Simulation summary

formula; symmetry; system; method; remark; ionization energy [eV]
Bi1 H1 O6 Se2; -; neutral oxygen vacancy defect (Vac(O)) (site 5 of 6) in a sheet, 30-atom host supercell; hybrid DFT (HSE06); doubtful; 5.53
Al5P2As2Sb; R3m; (11-20) surface, 4.0 Å film; hybrid DFT (HSE06); -; 6.12
(010)-oriented As1 Ga3 In1 N3 surface; Cm, no. 8; film 5.2 angstroms in thickness; HISS; -; 6.03
(112̄0)-oriented Cd4 Mg1 S5 surface; R3m, no. 160; film 4.1 angstroms in thickness; DFT (r2SCAN); -; 6.34
(101̄1)-oriented A-type lanthanum oxide surface; -; film 5.9 angstroms in thickness; HISS+SOC; -; 4.11
Zr2CoS4; Cm; (010) surface, 3.6 Å film; DFT (r2SCAN); -; 5.19
(001)-oriented Mo1 O6 Sc2 surface; P4₂/mnm, no. 136; film 13.9 angstroms in thickness; SCAN+rVV10; -; 4.61
(010)-oriented C3 Ge1 Si4 surface; Pmc2₁, no. 26; film 11.3 angstroms in thickness; DFT (r2SCAN); -; 5.29